Computed values

PET-OMAD-S (machine-learned potential) run on Zr2V2WRe (space group C2/m, monoclinic), under +1.5% shear between [010] and [100] finished: elastic strain energy = 0.521 meV atom⁻¹, stress in shear = 0.682 GPa